Simulation summary

- rock salt GaN with Ca on 8.33% of the cation sites and Hf on 8.33% of the cation sites, stress-free, one quasi-random Ga40Ca4Hf4N48 cell: r2SCAN+rVV10 mean Bader charge of Ga 1.71 e, mean Bader charge of Hf 2.44 e, mean Bader charge of Ca 1.44 e, mean Bader charge of N -1.75 e
- zinc blende GaN with Be on 8.33% of the cation sites and O on 8.33% of the anion sites, stress-free, one quasi-random Ga44Be4N44O4 cell: r2SCAN+rVV10 mean Bader charge of Ga 1.66 e, mean Bader charge of Be 1.74 e, mean Bader charge of N -1.69 e, mean Bader charge of O -1.44 e
- GaN, layered hexagonal, buckling suppressed by constraint, Lu dopant on 50% of cation sites, unstressed, disorder represented by a single Ga24Lu24N48 quasirandom cell: r2SCAN+rVV10 mean Bader charge of Ga 1.62 e, mean Bader charge of Lu 1.95 e, mean Bader charge of N -1.78 e
- layered hexagonal (held flat) GaN with Sc on 16.7% of the cation sites, with the dopants filling whole columns along c, stress-free, Ga40Sc8N48 cell: r2SCAN+rVV10 mean Bader charge of Ga 1.69 e, mean Bader charge of Sc 1.91 e, mean Bader charge of N -1.73 e
- antipolar orthorhombic (Pbca) Hf0.5Zr0.5O2 with Ga on 6.25% of the cation sites and compensating vacancies on 1.56% of the O sites, clamped to the polar phase's (001) plane at +1% biaxial strain, in its own lowest orientation, one quasi-random Hf15Zr15Ga2O63 cell: r2SCAN+rVV10 mean Bader charge of Ga 2.00 e, mean Bader charge of Hf 2.73 e, mean Bader charge of Zr 2.68 e, mean Bader charge of O -1.35 e
- zinc blende GaN with Mg on 25% of the cation sites and Hf on 25% of the cation sites, stress-free, one quasi-random Ga24Mg12Hf12N48 cell: r2SCAN+rVV10 mean Bader charge of Ga 1.61 e, mean Bader charge of Hf 2.29 e, mean Bader charge of Mg 1.69 e, mean Bader charge of N -1.80 e
- Mg-Zr co-doped h-BN-like GaN (16.7% Mg, 16.7% Zr of cation sites), constrained to be planar, unstressed, disorder represented by a single Ga32Mg8Zr8N48 quasirandom cell: r2SCAN+rVV10 mean Bader charge of Ga 1.68 e, mean Bader charge of Mg 1.71 e, mean Bader charge of Zr 2.32 e, mean Bader charge of N -1.79 e
- Sc-doped zinc-blende GaN (66.7% of cations replaced), unstressed, disorder represented by a single Sc32Ga16N48 quasirandom cell: r2SCAN+rVV10 mean Bader charge of Ga 1.59 e, mean Bader charge of Sc 1.87 e, mean Bader charge of N -1.77 e
- Mg+Si co-substituted rocksalt GaN (cation-site fractions: 25% Mg, 25% Si), unstressed, disorder represented by a single Ga24Mg12Si12N48 quasirandom cell: r2SCAN+rVV10 mean Bader charge of Ga 1.74 e, mean Bader charge of Si 3.11 e, mean Bader charge of Mg 1.72 e, mean Bader charge of N -2.07 e
- layered hexagonal (held flat) GaN with Gd on 8.33% of the cation sites, clamped to the wurtzite phase's (0001) plane at -1% biaxial strain, one quasi-random Ga44Gd4N48 cell: r2SCAN+rVV10 mean Bader charge of Ga 1.67 e, mean Bader charge of Gd 1.92 e, mean Bader charge of N -1.69 e
- rock-salt Ga0.75Sc0.25N doped with 8.33 at.% B (cation basis), unstressed, disorder represented by a single Ga32Sc12B4N48 quasirandom cell: r2SCAN+rVV10 mean Bader charge of Ga 1.68 e, mean Bader charge of Sc 1.93 e, mean Bader charge of B 2.26 e, mean Bader charge of N -1.79 e
- zinc blende GaN co-doped with 25% Zn and 25% Ti on the cation sites, unstressed, disorder represented by a single Ga24Zn12Ti12N48 quasirandom cell: r2SCAN+rVV10 mean Bader charge of Ga 1.65 e, mean Bader charge of Ti 2.02 e, mean Bader charge of Zn 1.11 e, mean Bader charge of N -1.61 e
- antipolar Pbca Hf0.5Zr0.5O2 co-doped with 6.25% Ga and 6.25% Sc on the cation sublattice and charge-compensated by 3.12% vacancies on the O sublattice, unstressed, disorder represented by a single Hf14Zr14Ga2Sc2O62 quasirandom cell: r2SCAN+rVV10 mean Bader charge of Ga 2.01 e, mean Bader charge of Hf 2.72 e, mean Bader charge of Zr 2.68 e, mean Bader charge of Sc 2.12 e, mean Bader charge of O -1.35 e
- Ca+Ti co-substituted rocksalt GaN (cation-site fractions: 4.17% Ca, 4.17% Ti), unstressed, disorder represented by a single Ga44Ca2Ti2N48 quasirandom cell: r2SCAN+rVV10 mean Bader charge of Ga 1.74 e, mean Bader charge of Ti 2.12 e, mean Bader charge of Ca 1.42 e, mean Bader charge of N -1.75 e